Calculated properties

Formula & Space group & Functional & Result \\
\hline
Ba3FeTiN4 & P2/c, monoclinic & r²SCAN & density 5.54 g/cm^3; energy relative to competing phases 172 meV per atom; E_coh 4.74 eV per atom \\
Ni2TiTe3 & P21/m & r2SCAN+rVV10 & E_form -0.51 eV per atom \\
CaPtGa2O5 & Cmcm, orthorhombic & r²SCAN & magnetic moment per atom 0.00 μ_B/atom \\
LaGa2P3 & Cmc2_1, orthorhombic & r2SCAN+rVV10 & density 4.29 g/cm^3; energy relative to competing phases 214 meV per atom; E_coh 4.22 eV per atom \\